- HfRhPd2 (space group P4/mmm): r2SCAN meta-GGA (ρλ)_max (worst transport axis) 14.1 ×10⁻¹⁶ Ω m²
- PtGe (space group C2/m, monoclinic): r2SCAN meta-GGA (ρλ)_max (worst transport axis) 15.8 ×10⁻¹⁶ Ω m²
- Ca₂Pd₃Au₄ (space group Fmmm, orthorhombic): r2SCAN meta-GGA (ρλ)_max (worst transport axis) 21.4 ×10⁻¹⁶ Ω m²
- LaMg₆Zn₂ (space group P4/mmm, tetragonal): r2SCAN meta-GGA (ρλ)_max (worst transport axis) 17.0 ×10⁻¹⁶ Ω m²
- La₆PtSe₃S₂ (space group C2/m, monoclinic): r2SCAN+rVV10 (ρλ)_max (worst transport axis) 64.8 ×10⁻¹⁶ Ω m²
- Th₇Ni₃ (space group P6₃mc, hexagonal): r2SCAN meta-GGA (ρλ)_max (worst transport axis) 26.1 ×10⁻¹⁶ Ω m²
- Ca₆MgCu₂ (space group Immm, orthorhombic): r2SCAN meta-GGA (ρλ)_max (worst transport axis) 28.2 ×10⁻¹⁶ Ω m²
- Sc₂Ta₃C₄ (space group C2/m, monoclinic): r2SCAN meta-GGA (ρλ)_max (worst transport axis) 28.8 ×10⁻¹⁶ Ω m²
- BaP₅ (space group P2₁/m, monoclinic): r2SCAN+rVV10 (ρλ)_max (worst transport axis) 125 ×10⁻¹⁶ Ω m²
- MnZrSe₄ (space group C2/m, monoclinic): r2SCAN+rVV10 (ρλ)_max (worst transport axis) 95.2 ×10⁻¹⁶ Ω m², spin polarization of the current 77 %
- Nb₂Mn₃Ru (space group C2/m, monoclinic): r2SCAN meta-GGA (ρλ)_max (worst transport axis) 27.0 ×10⁻¹⁶ Ω m²
- Ag₂PtIn (space group P4/mmm, tetragonal): r2SCAN meta-GGA (ρλ)_max (worst transport axis) 11.7 ×10⁻¹⁶ Ω m²
- RhIrIn₂ (space group P4/mmm, tetragonal): r2SCAN meta-GGA (ρλ)_max (worst transport axis) 18.8 ×10⁻¹⁶ Ω m²
- Ni₁₂Pt₂Si₇ (space group P6̄, hexagonal): r2SCAN meta-GGA (ρλ)_max (worst transport axis) 18.5 ×10⁻¹⁶ Ω m²
- WNiRhPt3 (space group Cmcm): r2SCAN meta-GGA (ρλ)_max (worst transport axis) 27.1 ×10⁻¹⁶ Ω m²